{"compound": "RuOCl2", "space_group": "Immm", "system": "freestanding sheet, 3L", "method": "DFT (LDA)", "electron work function [eV]": 5.93}